First-principles data

crystal  case  theory  remark  result
the reaction NH3* → NH2* + H* on Al/Co-terminated CoAl(110) precovered with 3.3 I per nm²  0.91 nm² cell  rev-vdW-DF2  -  d(N–H) at the transition state for the bond being cleaved 1.36 Å; transition-state imaginary-mode wavenumber with immobile slab atoms, sign dropped 1055 cm⁻¹; q_Bader(ads) at the TS -0.34 e; ΔE_ZPE‡ for the forward reaction -0.17 eV
step NH₃* + Cl* → NH₂* + HCl* on Rh(211) with a preadsorbed Cl coverage of 5.6 nm⁻²  A = 1.07 nm²  rev-vdW-DF2  the layer rearranges into a higher form than its reference, and a lower one may exist  d(N–H) at the transition state for the bond being cleaved 1.61 Å; H···Cl distance in the TS geometry (bond making) 1.45 Å; transition-state imaginary-mode wavenumber with immobile slab atoms, sign dropped 706 cm⁻¹; q_Bader(ads) at the TS -0.25 e; ΔE_ZPE‡ for the forward reaction -0.20 eV
the reaction N2H4* + O* → NH2NH* + OH* on Ru(10-15) precovered with 8.9 O per nm²  1.35 nm² cell  rev-vdW-DF2  the layer rearranges into a higher form than its reference, and a lower one may exist; the search may have missed a lower arrangement of the layer  d(N–H) at the transition state for the bond being cleaved 1.40 Å; H···O distance in the TS geometry (bond making) 1.14 Å; transition-state imaginary-mode wavenumber with immobile slab atoms, sign dropped 584 cm⁻¹; q_Bader(ads) at the TS -0.51 e; ΔE_ZPE‡ for the forward reaction -0.13 eV
HN(CH₃)₂* dissociation to N(CH₃)₂* and H* on Mo/Si-terminated t-MoSi₂(110)  -  rev-vdW-DF2  -  d(N–H) at the transition state for the bond being cleaved 1.59 Å; transition-state imaginary-mode wavenumber with immobile slab atoms, sign dropped 1119 cm⁻¹; q_Bader(ads) at the TS -0.42 e; ΔE_ZPE‡ for the forward reaction -0.26 eV